Relaxed structures from a DFT study of Si on Al's site next to interstitial H in Al2O3 (R-3c)

They can include metastable forms and reference structures, such as a clean host or a free molecule. Learned potentials proposed many of the starting structures, and made any amorphous part.

A periodic cell (Al75HO114Si, charge -2), relaxed in HSE06:
191
Lattice="4.7596 10.9917 -4.3321 7.1393 -9.6178 -4.3321 -11.8989 -1.374 -4.3321" pbc="T T T"
Al -0.019 -0.007 -11.093
Al -0.02 -2.738 -10.593
Al -2.379 1.351 -10.593
Al 2.37 1.371 -10.596
O -3.114 -5.395 -9.754
O -0.906 -4.173 -9.83
O -3.099 -2.878 -9.792
O -0.718 -1.245 -9.792
O -3.323 0.001 -9.792
O 1.47 0 -9.754
O -0.693 1.302 -9.83
O 1.643 -2.86 -9.747
O 4.017 -1.262 -9.747
O 6.181 0.008 -9.726
O 4.015 1.266 -9.747
O -3.104 2.853 -9.747
O 1.652 2.853 -9.749
O -0.926 4.128 -9.747
O -3.121 5.368 -9.742
Al -4.756 -5.489 -8.9
Al 0.001 -5.484 -8.916
Al 2.372 -1.374 -8.9
Al 7.141 -1.372 -8.913
Al -4.756 2.741 -8.9
Al -0.011 2.743 -8.916
Al 4.754 2.747 -8.907
Al -2.41 6.853 -8.905
Al -2.38 -1.374 -8.751
Al -2.376 -4.129 -8.47
Al -4.768 0 -8.469
Al 0.004 0.007 -8.469
Al 9.519 0 -8.537
Al -4.761 -8.241 -8.417
Al 2.37 -4.116 -8.415
Al 4.758 -0.003 -8.417
Al -2.38 4.11 -8.415
Al 2.369 4.082 -8.425
Al -4.763 8.248 -8.421
O -1.547 -2.735 -7.778
O -3.975 -1.414 -7.778
O -1.617 0.027 -7.778
O -3.827 -9.621 -7.595
O -6.417 -8.348 -7.592
O -1.666 -8.349 -7.585
O -4.036 -6.761 -7.577
O 0.725 -6.747 -7.581
O -6.22 -5.499 -7.581
O -1.461 -5.51 -7.597
O 3.301 -5.48 -7.569
O -4.03 -4.246 -7.585
O 0.73 -4.235 -7.58
O 5.49 -4.22 -7.583
O -6.412 -2.637 -7.58
O 3.112 -2.637 -7.581
O 7.865 -2.644 -7.594
O 0.933 -1.367 -7.585
O 5.678 -1.383 -7.592
O 10.445 -1.372 -7.623
O -6.422 -0.102 -7.597
O 3.114 -0.115 -7.577
O 7.868 -0.116 -7.623
O -4.042 1.491 -7.585
O 0.743 1.49 -7.597
O 5.486 1.496 -7.595
O 10.244 1.488 -7.623
O -1.458 2.75 -7.58
O 3.304 2.732 -7.585
O -6.217 2.754 -7.577
O 8.057 2.754 -7.594
O -4.032 4.014 -7.581
O 0.72 4.002 -7.581
O 5.486 4.01 -7.581
O 3.104 5.537 -7.574
O -6.401 5.609 -7.592
O -1.664 5.599 -7.569
O -3.85 6.865 -7.583
O -6.403 8.133 -7.594
O -1.69 8.122 -7.572
O -4.03 9.732 -7.581
O 0.917 6.839 -7.541
Al -4.689 -2.694 -6.781
Al -0.083 -2.714 -6.781
Al 9.522 -2.728 -6.761
Al -2.368 1.285 -6.781
Al 7.155 1.361 -6.761
Al -7.134 -6.88 -6.734
Al -2.386 -6.864 -6.74
Al 2.371 -6.857 -6.726
Al 4.765 -2.738 -6.734
Al -7.131 1.377 -6.74
Al 2.378 1.365 -6.74
Al -4.771 5.496 -6.734
Al -0.007 5.481 -6.726
Al 4.754 5.482 -6.73
Al -2.389 9.629 -6.73
H -2.38 -1.374 -6.552
Al -4.77 -5.474 -6.253
Al -0.005 -5.479 -6.272
Al 4.769 -5.491 -6.256
Al -7.122 -1.378 -6.272
Al 2.366 -1.394 -6.253
Al 7.158 -1.362 -6.261
Al -4.735 2.746 -6.253
Al -0.012 2.735 -6.272
Al 4.767 2.741 -6.264
Al -9.517 2.758 -6.264
Al -2.389 6.875 -6.256
Al 7.139 6.859 -6.256
Al 2.38 -9.618 -6.219
Al 2.38 6.869 -6.219
O 6.358 0.123 -5.497
O 4.031 -9.71 -5.437
O 1.641 -8.126 -5.404
O 6.435 -8.105 -5.394
O -0.921 -6.872 -5.424
O 3.839 -6.859 -5.415
O -3.116 -5.64 -5.409
O 1.649 -5.612 -5.412
O 6.418 -5.596 -5.415
O -5.546 -4.034 -5.402
O -0.74 -4.008 -5.421
O 4.051 -4.013 -5.41
O 1.507 -2.786 -5.402
O -8.065 -2.744 -5.412
O 6.221 -2.741 -5.415
O -10.238 -1.48 -5.404
O -5.48 -1.477 -5.421
O 4.028 -1.492 -5.415
O -7.87 0.112 -5.424
O 1.683 0.121 -5.409
O -10.43 1.385 -5.414
O -5.706 1.397 -5.409
O -0.919 1.363 -5.421
O 3.843 1.378 -5.416
O -7.874 2.639 -5.416
O 1.652 2.638 -5.424
O 6.404 2.646 -5.422
O -3.1 2.698 -5.402
O -5.481 4.234 -5.415
O -0.724 4.234 -5.412
O 4.035 4.218 -5.414
O -3.31 5.514 -5.41
O 1.457 5.484 -5.404
O 6.224 5.483 -5.415
O 4.042 6.723 -5.394
O -0.739 6.754 -5.415
O 1.634 8.346 -5.437
O 6.419 8.348 -5.415
O 3.854 9.608 -5.437
O -3.405 -2.921 -5.345
O -0.527 -1.488 -5.345
O -3.207 0.287 -5.345
Si -2.38 -1.374 -5.168
Al 4.76 -8.247 -4.581
Al 2.41 -4.14 -4.573
Al -9.517 0.005 -4.575
Al 4.769 -0.007 -4.584
Al 2.383 4.117 -4.575
Al -2.38 4.156 -4.573
Al 4.757 8.245 -4.581
Al -2.366 -4.207 -4.522
Al -4.84 0.03 -4.522
Al 0.066 0.055 -4.522
Al 2.378 -6.875 -4.089
Al -4.815 -2.804 -4.081
Al 0.076 -2.768 -4.081
Al 4.77 -2.743 -4.083
Al -7.169 1.403 -4.093
Al 2.42 1.385 -4.093
Al -2.401 1.45 -4.081
Al 0.005 5.496 -4.089
Al 4.763 5.495 -4.085
O 3.119 -5.393 -3.251
O 3.121 2.869 -3.253
O 3.1 5.377 -3.263
O 0.95 -4.151 -3.24
O -1.544 -3.02 -3.173
O 3.123 -2.867 -3.237
O -4.223 -1.274 -3.173
O 0.758 -1.252 -3.209
O -6.276 0.039 -3.242
O 3.314 -0.003 -3.249
O -1.372 0.173 -3.173
O -4.055 1.282 -3.209
O 0.792 1.293 -3.242
O -1.64 2.898 -3.24
O 0.924 4.12 -3.249
Al -2.38 -1.374 -2.747
Al 2.396 -1.373 -2.394
Al 0.014 2.75 -2.398
Al 0 0 -1.886

A periodic cell (Al75HO114Si), relaxed in HSE06:
191
Lattice="4.7596 10.9917 -4.3321 7.1393 -9.6178 -4.3321 -11.8989 -1.374 -4.3321" pbc="T T T"
Al 0.002 -0.004 -11.105
Al 0.013 -2.739 -10.567
Al -2.426 1.389 -10.608
Al 2.365 1.39 -10.575
O 1.676 -2.878 -9.784
O 4.013 -1.256 -9.752
O -3.333 0.007 -9.779
O 1.644 2.897 -9.767
O -0.934 4.162 -9.762
O -3.101 -5.378 -9.747
O -0.914 -4.105 -9.729
O -3.101 -2.848 -9.748
O -0.726 -1.176 -9.697
O 1.376 0.039 -9.671
O 6.21 -0.002 -9.746
O -0.744 1.311 -9.711
O 4.014 1.261 -9.745
O -3.117 2.867 -9.746
O -3.115 5.391 -9.74
Al -4.75 -5.497 -8.907
Al 0.008 -5.509 -8.893
Al -2.415 -1.354 -8.91
Al 2.364 -1.404 -8.872
Al 7.141 -1.369 -8.903
Al 4.756 2.736 -8.902
Al -4.776 2.75 -8.9
Al 0.009 2.884 -8.903
Al -2.38 6.882 -8.899
Si -0.152 0.225 -8.481
Al -4.763 -8.236 -8.43
Al -2.37 -4.109 -8.418
Al 2.394 -4.106 -8.39
Al -4.777 0.011 -8.427
Al 4.746 -0.02 -8.419
Al 9.519 0.003 -8.427
Al 2.394 4.141 -8.421
Al -2.411 4.152 -8.419
Al -4.759 8.242 -8.422
O -1.791 0.03 -7.718
O 0.704 1.649 -7.676
O -3.852 -9.611 -7.565
O -6.41 -8.357 -7.57
O -1.661 -8.36 -7.581
O 0.726 -6.8 -7.571
O -4.032 -6.75 -7.587
O -6.208 -5.488 -7.579
O -1.464 -5.498 -7.582
O 3.316 -5.512 -7.577
O 0.733 -4.333 -7.562
O 5.536 -4.27 -7.567
O -4.024 -4.22 -7.582
O 3.307 -2.721 -7.606
O -6.41 -2.635 -7.577
O -1.642 -2.598 -7.586
O 7.882 -2.633 -7.582
O 1.211 -1.861 -7.566
O -3.844 -1.366 -7.587
O 5.71 -1.368 -7.576
O 10.448 -1.351 -7.554
O -6.422 -0.113 -7.582
O 3.093 -0.133 -7.591
O 7.874 -0.105 -7.586
O -4.071 1.507 -7.582
O 5.474 1.475 -7.583
O 10.248 1.495 -7.57
O 3.288 2.741 -7.585
O 8.055 2.745 -7.588
O -6.238 2.752 -7.577
O -1.479 2.807 -7.579
O -4.051 4.016 -7.585
O 5.481 3.999 -7.578
O 0.729 4.085 -7.592
O -6.42 5.613 -7.579
O -1.654 5.627 -7.585
O 3.113 5.617 -7.577
O -3.838 6.872 -7.585
O 0.928 6.893 -7.578
O -6.409 8.138 -7.561
O -1.655 8.141 -7.58
O -4.059 9.73 -7.559
H 0.274 -0.409 -7.321
Al 2.353 1.346 -6.762
Al -7.139 -6.857 -6.739
Al -2.383 -6.861 -6.745
Al 2.384 -6.882 -6.742
Al 0.023 -2.817 -6.735
Al 4.84 -2.779 -6.731
Al -4.76 -2.736 -6.738
Al 9.526 -2.745 -6.733
Al -7.149 1.373 -6.739
Al -2.424 1.432 -6.741
Al 7.122 1.371 -6.745
Al -4.763 5.496 -6.729
Al -0.007 5.533 -6.735
Al 4.759 5.486 -6.728
Al -2.392 9.617 -6.732
Al 2.377 -9.627 -6.259
Al -4.754 -5.467 -6.268
Al 0.011 -5.525 -6.251
Al 4.765 -5.509 -6.256
Al 2.414 -1.483 -6.262
Al -7.141 -1.373 -6.26
Al -2.374 -1.37 -6.264
Al 7.151 -1.364 -6.261
Al -9.519 2.748 -6.258
Al 4.74 2.74 -6.259
Al -4.785 2.757 -6.253
Al -0.014 2.783 -6.267
Al 2.385 6.873 -6.256
Al -2.393 6.871 -6.249
Al 7.13 6.87 -6.242
O -0.713 -1.489 -5.451
O 1.649 0.086 -5.461
O -0.923 1.376 -5.453
O 4.036 -9.732 -5.418
O 1.651 -8.148 -5.411
O 6.415 -8.139 -5.418
O -0.923 -6.875 -5.409
O 3.843 -6.882 -5.416
O -3.105 -5.589 -5.42
O 1.66 -5.633 -5.401
O 6.418 -5.618 -5.411
O -5.487 -3.995 -5.414
O -0.723 -4.024 -5.415
O 4.06 -4.036 -5.384
O -8.064 -2.738 -5.409
O -3.298 -2.736 -5.419
O 6.243 -2.748 -5.415
O -10.253 -1.484 -5.41
O -5.487 -1.479 -5.418
O 4.05 -1.506 -5.403
O -7.875 0.106 -5.412
O -3.104 0.115 -5.429
O 6.406 0.112 -5.415
O -10.442 1.369 -5.415
O -5.69 1.368 -5.416
O 3.826 1.363 -5.421
O -7.873 2.631 -5.412
O -3.119 2.638 -5.416
O 1.64 2.628 -5.435
O 6.393 2.638 -5.418
O -5.492 4.228 -5.41
O -0.725 4.246 -5.415
O 4.021 4.232 -5.417
O -3.292 5.475 -5.434
O 1.46 5.502 -5.411
O 6.208 5.494 -5.405
O -0.731 6.766 -5.412
O 4.023 6.76 -5.402
O 1.657 8.359 -5.413
O 6.406 8.361 -5.403
O 3.841 9.62 -5.409
O 1.483 -2.801 -5.325
Al 4.762 -8.245 -4.585
Al -2.375 -4.108 -4.574
Al -9.523 -0.001 -4.57
Al -4.758 0.003 -4.576
Al 0.007 -0.007 -4.614
Al 4.753 -0.009 -4.576
Al -2.376 4.124 -4.569
Al 2.376 4.113 -4.577
Al 4.757 8.24 -4.563
Al 2.404 -4.155 -4.544
Al 2.371 -6.881 -4.094
Al 0.029 -2.764 -4.084
Al 4.759 -2.751 -4.085
Al -4.763 -2.738 -4.091
Al -7.144 1.359 -4.089
Al -2.375 1.367 -4.1
Al 2.379 1.364 -4.111
Al 0.018 5.493 -4.092
Al 4.751 5.5 -4.083
O -1.637 -2.855 -3.254
O -4.027 -1.26 -3.25
O -1.452 -0.007 -3.266
O 3.296 -0.006 -3.255
O -4.028 1.252 -3.255
O 0.73 1.255 -3.268
O -1.643 2.842 -3.257
O 3.104 2.853 -3.257
O 0.933 4.114 -3.252
O 3.109 -5.399 -3.238
O 0.924 -4.141 -3.217
O 3.122 -2.872 -3.219
O 0.732 -1.262 -3.249
O -6.222 -0.011 -3.248
O 3.108 5.386 -3.242
Al -2.374 -1.374 -2.413
Al 2.381 -1.378 -2.407
Al 0.006 2.739 -2.416
Al 0.005 -0.006 -1.944

A periodic cell (Al75HO114Si, charge +2), relaxed in HSE06:
191
Lattice="4.7596 10.9917 -4.3321 7.1393 -9.6178 -4.3321 -11.8989 -1.374 -4.3321" pbc="T T T"
Al -0.001 0 -11.072
Al -0.001 -2.748 -10.59
Al -2.372 1.391 -10.597
Al 2.371 1.37 -10.584
O 4.033 1.262 -9.753
O -3.113 2.856 -9.75
O -3.111 -5.376 -9.74
O -0.925 -4.122 -9.742
O 1.65 -2.864 -9.747
O -3.11 -2.85 -9.741
O -0.732 -1.262 -9.746
O 4.032 -1.263 -9.745
O -3.349 0.002 -9.709
O 1.455 -0.003 -9.749
O 6.216 -0.001 -9.734
O -0.737 1.257 -9.743
O 1.65 2.861 -9.747
O -0.925 4.122 -9.749
O -3.111 5.381 -9.746
Al -4.767 -5.491 -8.901
Al 0 -5.496 -8.906
Al -2.358 -1.388 -8.901
Al 2.378 -1.377 -8.906
Al 7.144 -1.382 -8.904
Al 0 2.745 -8.908
Al 4.751 2.749 -8.908
Al -4.757 2.771 -8.933
Al -2.385 6.863 -8.899
Si -4.738 0.002 -8.518
Al -4.761 -8.237 -8.422
Al -2.383 -4.128 -8.42
Al 2.385 -4.12 -8.418
Al 0.005 -0.003 -8.425
Al 4.752 -0.007 -8.422
Al 9.529 -0.004 -8.417
Al -2.362 4.125 -8.434
Al 2.374 4.123 -8.42
Al -4.762 8.245 -8.421
O -3.842 -9.619 -7.584
O -6.414 -8.352 -7.582
O -1.675 -8.358 -7.581
O 0.749 -6.799 -7.628
O -4.035 -6.748 -7.581
O -6.217 -5.484 -7.578
O -1.45 -5.509 -7.589
O 3.302 -5.505 -7.591
O -4.033 -4.215 -7.579
O 0.727 -4.248 -7.584
O 5.486 -4.231 -7.581
O -6.413 -2.603 -7.575
O -1.68 -2.625 -7.572
O 3.111 -2.635 -7.582
O 7.87 -2.633 -7.576
O 0.919 -1.38 -7.583
O 5.689 -1.358 -7.556
O 10.446 -1.376 -7.577
O -3.915 -1.29 -7.641
O -1.656 -0.126 -7.578
O 3.106 -0.112 -7.579
O 7.871 -0.111 -7.568
O -6.276 -0.029 -7.595
O -4.042 1.388 -7.649
O 0.722 1.482 -7.583
O 5.484 1.482 -7.574
O 10.233 1.486 -7.56
O -6.204 2.746 -7.574
O -1.468 2.738 -7.586
O 3.303 2.745 -7.581
O 8.059 2.754 -7.576
O -4.027 3.995 -7.593
O 0.723 4.005 -7.583
O 5.497 3.997 -7.563
O -6.406 5.606 -7.582
O -1.651 5.609 -7.582
O 3.112 5.603 -7.582
O -3.835 6.874 -7.582
O 0.928 6.863 -7.585
O -6.41 8.133 -7.581
O -1.65 8.134 -7.578
O -4.024 9.74 -7.595
Al -7.247 1.435 -6.803
Al 7.139 1.378 -6.809
Al -7.14 -6.86 -6.747
Al -2.393 -6.864 -6.73
Al 2.386 -6.875 -6.74
Al 0.004 -2.755 -6.739
Al -4.763 -2.737 -6.737
Al 4.76 -2.749 -6.738
Al 9.525 -2.745 -6.74
Al -2.361 1.357 -6.738
Al 2.37 1.371 -6.749
Al -4.76 5.525 -6.741
Al 0.001 5.491 -6.738
Al 4.76 5.497 -6.744
Al -2.382 9.613 -6.734
Al -4.762 -5.489 -6.255
Al -0.004 -5.495 -6.256
Al 4.759 -5.493 -6.257
Al 2.377 -1.379 -6.262
Al 7.15 -1.383 -6.257
H -5.417 0.668 -6.26
Al -0.002 2.748 -6.261
Al 4.742 2.744 -6.264
Al -9.552 2.767 -6.256
Al -4.718 2.842 -6.292
Al -2.376 6.868 -6.253
Al 2.383 6.867 -6.257
Al 7.14 6.878 -6.264
Al 2.384 -9.619 -6.198
Al -7.142 -1.403 -6.223
Al -2.346 -1.369 -6.233
O -5.529 1.301 -5.51
O 4.035 -9.732 -5.398
O 1.649 -8.133 -5.407
O 6.414 -8.13 -5.414
O -0.919 -6.872 -5.422
O 3.835 -6.872 -5.418
O -3.109 -5.603 -5.417
O 1.647 -5.616 -5.425
O 6.41 -5.606 -5.415
O -5.492 -3.996 -5.415
O -0.732 -4.008 -5.423
O 4.033 -4.007 -5.416
O -8.062 -2.75 -5.409
O 1.459 -2.753 -5.419
O -3.31 -2.729 -5.432
O 6.216 -2.732 -5.404
O -10.237 -1.481 -5.424
O -5.48 -1.459 -5.408
O -0.715 -1.488 -5.411
O 4.031 -1.482 -5.412
O -7.825 0.139 -5.441
O -3.103 0.095 -5.405
O 1.659 0.111 -5.411
O 6.431 0.163 -5.361
O -10.435 1.378 -5.417
O -0.924 1.367 -5.417
O 3.852 1.375 -5.4
O -7.84 2.612 -5.43
O -3.11 2.626 -5.445
O 1.651 2.632 -5.425
O 6.436 2.596 -5.377
O -5.49 4.23 -5.419
O -0.73 4.232 -5.418
O 4.038 4.226 -5.405
O -3.307 5.489 -5.424
O 1.456 5.498 -5.416
O 6.216 5.494 -5.419
O -0.729 6.759 -5.411
O 4.034 6.755 -5.414
O 1.658 8.353 -5.405
O 6.413 8.359 -5.416
O 3.842 9.621 -5.409
Al 4.767 -8.238 -4.576
Al -2.376 -4.12 -4.576
Al 2.381 -4.122 -4.58
Al -9.535 -0.003 -4.576
Al 0.006 -0.004 -4.568
Al 4.735 -0.016 -4.574
Al -2.375 4.123 -4.575
Al 2.367 4.127 -4.586
Al 4.765 8.246 -4.575
Al -4.678 -0.079 -4.442
Al 2.379 -6.86 -4.095
Al -4.764 -2.78 -4.082
Al 0.008 -2.75 -4.088
Al 4.757 -2.746 -4.089
Al -2.359 1.373 -4.086
Al 2.36 1.37 -4.109
Al -0.004 5.498 -4.089
Al 4.754 5.509 -4.098
Al -7.2 1.349 -4.044
O 3.109 -5.379 -3.254
O 0.926 -4.125 -3.252
O -1.648 -2.863 -3.252
O 0.738 -1.258 -3.25
O -6.206 0.005 -3.256
O 0.726 1.263 -3.252
O -1.653 2.861 -3.256
O 3.071 2.862 -3.273
O 3.112 -2.849 -3.249
O -4.025 -1.296 -3.214
O -1.456 -0.006 -3.245
O 3.341 0.037 -3.236
O -4.017 1.244 -3.241
O 0.917 4.127 -3.248
O 3.112 5.376 -3.24
Al -2.361 -1.385 -2.39
Al 2.381 -1.371 -2.407
Al -0.005 2.749 -2.409
Al 0.003 0.002 -1.925

A periodic cell (Al75HO114Si, charge +1, net moment 1 μB), relaxed in HSE06:
191
Lattice="4.7596 10.9917 -4.3321 7.1393 -9.6178 -4.3321 -11.8989 -1.374 -4.3321" pbc="T T T"
Al -0.001 -0.001 -11.073
Al -0.001 -2.748 -10.59
Al -2.371 1.39 -10.597
Al 2.372 1.371 -10.585
O 4.032 1.261 -9.753
O -3.111 2.858 -9.752
O -3.112 -5.376 -9.741
O -0.924 -4.123 -9.744
O -3.108 -2.853 -9.744
O 1.651 -2.862 -9.748
O -0.73 -1.263 -9.747
O 4.032 -1.263 -9.745
O -3.345 -0.001 -9.714
O 1.455 -0.003 -9.749
O 6.216 -0.002 -9.734
O -0.735 1.258 -9.744
O 1.65 2.861 -9.746
O -0.924 4.122 -9.749
O -3.11 5.381 -9.747
Al -4.768 -5.493 -8.902
Al 0 -5.497 -8.908
Al -2.357 -1.389 -8.903
Al 2.378 -1.376 -8.907
Al 7.144 -1.382 -8.905
Al 0.001 2.745 -8.908
Al 4.751 2.749 -8.909
Al -4.757 2.77 -8.935
Al -2.385 6.863 -8.901
Si -4.737 0 -8.515
Al -4.761 -8.238 -8.422
Al -2.383 -4.129 -8.42
Al 2.385 -4.12 -8.419
Al 0.006 -0.003 -8.425
Al 4.752 -0.008 -8.422
Al 9.529 -0.004 -8.417
Al -2.362 4.124 -8.434
Al 2.375 4.123 -8.42
Al -4.762 8.245 -8.422
O -4.037 1.396 -7.652
O -3.842 -9.619 -7.584
O -6.414 -8.353 -7.583
O -1.676 -8.359 -7.578
O -4.036 -6.75 -7.581
O 0.747 -6.797 -7.626
O -6.217 -5.486 -7.579
O -1.451 -5.509 -7.588
O 3.303 -5.504 -7.59
O -4.034 -4.22 -7.58
O 0.728 -4.248 -7.585
O 5.485 -4.232 -7.582
O -6.414 -2.607 -7.576
O -1.676 -2.627 -7.574
O 3.111 -2.635 -7.582
O 7.869 -2.634 -7.577
O 0.921 -1.38 -7.583
O 5.688 -1.362 -7.56
O 10.447 -1.375 -7.578
O -3.908 -1.298 -7.64
O -1.654 -0.127 -7.579
O 3.105 -0.113 -7.581
O 7.871 -0.113 -7.572
O -6.29 -0.036 -7.603
O 0.724 1.482 -7.584
O 5.483 1.482 -7.577
O 10.235 1.486 -7.562
O -6.204 2.748 -7.576
O -1.464 2.74 -7.587
O 3.303 2.745 -7.582
O 8.061 2.753 -7.578
O -4.026 4.001 -7.594
O 0.725 4.006 -7.583
O 5.495 3.998 -7.566
O -6.407 5.608 -7.583
O -1.65 5.608 -7.582
O 3.111 5.604 -7.583
O -3.834 6.875 -7.583
O 0.928 6.861 -7.584
O -6.41 8.133 -7.582
O -1.65 8.131 -7.578
O -4.025 9.738 -7.593
Al -7.247 1.433 -6.806
Al 7.138 1.377 -6.808
Al -7.14 -6.861 -6.747
Al -2.393 -6.864 -6.731
Al 2.386 -6.875 -6.742
Al 0.004 -2.755 -6.741
Al -4.763 -2.739 -6.738
Al 4.76 -2.749 -6.739
Al 9.524 -2.745 -6.741
Al -2.36 1.358 -6.74
Al 2.371 1.371 -6.75
Al -4.76 5.526 -6.743
Al 0.001 5.49 -6.738
Al 4.76 5.497 -6.745
Al -2.382 9.612 -6.735
Al -4.762 -5.491 -6.255
Al -0.003 -5.496 -6.256
Al 4.759 -5.493 -6.257
Al 2.377 -1.379 -6.261
Al 7.15 -1.384 -6.257
H -5.4 0.668 -6.259
Al -0.001 2.748 -6.261
Al 4.742 2.745 -6.264
Al -9.552 2.767 -6.255
Al -4.716 2.843 -6.291
Al -2.375 6.868 -6.253
Al 2.382 6.867 -6.257
Al 7.14 6.878 -6.264
Al 2.384 -9.62 -6.198
Al -7.142 -1.4 -6.224
Al -2.348 -1.372 -6.234
O -5.526 1.302 -5.509
O 4.036 -9.733 -5.399
O 1.649 -8.133 -5.408
O 6.413 -8.131 -5.415
O -0.92 -6.872 -5.422
O 3.835 -6.872 -5.419
O -3.109 -5.605 -5.417
O 1.648 -5.616 -5.425
O 6.409 -5.606 -5.415
O -5.492 -4 -5.415
O -0.73 -4.009 -5.423
O 4.032 -4.007 -5.417
O -8.063 -2.751 -5.41
O 1.459 -2.753 -5.42
O -3.308 -2.733 -5.431
O 6.215 -2.735 -5.406
O -10.24 -1.483 -5.424
O -5.479 -1.464 -5.406
O -0.715 -1.49 -5.412
O 4.03 -1.484 -5.413
O -7.83 0.138 -5.437
O -3.099 0.095 -5.404
O 1.657 0.11 -5.413
O 6.431 0.158 -5.369
O -10.439 1.377 -5.417
O -0.923 1.368 -5.417
O 3.847 1.374 -5.405
O -7.843 2.613 -5.43
O -3.106 2.629 -5.443
O 1.649 2.632 -5.425
O 6.436 2.597 -5.384
O -5.488 4.234 -5.42
O -0.729 4.233 -5.418
O 4.036 4.228 -5.407
O -3.306 5.491 -5.423
O 1.455 5.498 -5.417
O 6.216 5.496 -5.421
O -0.728 6.758 -5.411
O 4.034 6.756 -5.415
O 1.659 8.352 -5.407
O 6.413 8.359 -5.417
O 3.841 9.62 -5.411
Al 4.767 -8.238 -4.577
Al -2.375 -4.122 -4.577
Al 2.381 -4.123 -4.581
Al -9.535 -0.004 -4.578
Al 0.005 -0.005 -4.569
Al 4.736 -0.014 -4.575
Al -2.374 4.124 -4.576
Al 2.366 4.127 -4.587
Al 4.765 8.245 -4.576
Al -4.678 -0.08 -4.444
Al 2.379 -6.861 -4.095
Al -4.763 -2.781 -4.082
Al 0.007 -2.75 -4.09
Al 4.757 -2.747 -4.089
Al -2.359 1.374 -4.086
Al 2.359 1.369 -4.109
Al -0.005 5.498 -4.089
Al 4.754 5.509 -4.098
Al -7.2 1.349 -4.044
O 3.109 -5.379 -3.255
O 0.926 -4.124 -3.253
O -1.648 -2.864 -3.252
O 3.11 -2.852 -3.25
O 0.736 -1.26 -3.251
O -6.205 0.003 -3.254
O 0.724 1.262 -3.252
O -1.653 2.861 -3.255
O 3.065 2.864 -3.273
O -4.025 -1.297 -3.214
O -1.455 -0.006 -3.245
O 3.334 0.031 -3.239
O -4.015 1.243 -3.24
O 0.914 4.128 -3.248
O 3.11 5.378 -3.243
Al -2.361 -1.385 -2.391
Al 2.38 -1.371 -2.409
Al -0.005 2.749 -2.409
Al 0.002 0.002 -1.925
